Computed values

1. ZrCuGeAs (P4/nmm), point defect Ni_{Cu}, 1 in 8: r2SCAN+rVV10 near-Fermi-level density of states (DOS, window half-width ≈ 0.4 eV) 0.198 states/eV per atom
2. C54 titanium disilicide (Fddd), point defect Lu_{Ti}, 1 in 12: HSE near-Fermi-level density of states (DOS, window half-width ≈ 0.4 eV) 0.300 states/eV per atom
3. epsilon-FeSi-type nickel monosilicide, point defect As_{Ni}, 1 in 16: r²SCAN near-Fermi-level density of states (DOS, window half-width ≈ 0.4 eV) 0.301 states/eV per atom
4. Zr4InC2Se (P-6m2), neutral point defect Va_{In}, 32-atom cell: r2SCAN+SOC near-Fermi-level density of states (DOS, window half-width ≈ 0.4 eV) 0.322 states/eV per atom
5. TiNbWAl5 (P4/mmm), point defect Ge_{Al} (next to 6 Al, 2 Nb, 2 Ti and 2 W), 1 in 20: DFT-LDA near-Fermi-level density of states (DOS, window half-width ≈ 0.4 eV) 0.597 states/eV per atom
6. CaLa2Pt2 (P4/mbm): OFR2 near-Fermi-level density of states (DOS, window half-width ≈ 0.4 eV) 0.815 states/eV per atom
7. Ta2WMoS8 (P-6m2), point defect Sb_{S} (site 2 of 4), 12.5% Sb: r²SCAN near-Fermi-level density of states (DOS, window half-width ≈ 0.4 eV) 0.470 states/eV per atom
8. Sc2PBi (R-3m), neutral point defect H_{i}, 28-atom cell: HSE near-Fermi-level density of states (DOS, window half-width ≈ 0.4 eV) 0.240 states/eV per atom
9. A15 Ta3Au, point defect Nb_{Au}, 6.25% Nb: GGA-PBEsol near-Fermi-level density of states (DOS, window half-width ≈ 0.4 eV) 1.044 states/eV per atom
10. Nb7ReRh8 (C2/m), far pair: GGA-PBEsol near-Fermi-level density of states (DOS, window half-width ≈ 0.4 eV) 0.768 states/eV per atom
11. MgZr2As2 (P4/mbm), point defect Sc_{Zr}, 1 in 12: HSE12 near-Fermi-level density of states (DOS, window half-width ≈ 0.4 eV) 0.239 states/eV per atom
12. Ti5Mo3Al4N4 (P3m1), point defect Ga_{Al} (site 3 of 4), 25% Ga: GGA-PBEsol near-Fermi-level density of states (DOS, window half-width ≈ 0.4 eV) 0.537 states/eV per atom